Calculated properties

| Compound | Symmetry | Case | Functional | Valence band maximum below the vacuum level [eV] |
|---|---|---|---|---|
| GaI$_2$K | Cmcm | (010) surface plane | r²SCAN+rVV10 | 5.38 |
| BBiO$_3$Ra$_3$ | R3m | (11$\bar{2}$0) surface plane | r²SCAN+rVV10 | 2.83 |